crystal, system, functional, smallest Ce–O_carboxyl WBI, highest WBI among the bonds from Ce to the ligand's carboxyl O atoms, lowest Ce–O(H2O) WBI, maximum Ce–OH₂ Wiberg bond index
[Ce(C2O4)3(H2O)2]3- in aqueous media, "distorted dodecahedral, doublet, ligand bound by 6 carboxyl O; ligand, in any protonation state: oxalate", ωB97M-V/SMD//B3LYP-D4 with no outer waters, 0.36, 0.39, 0.24, 0.25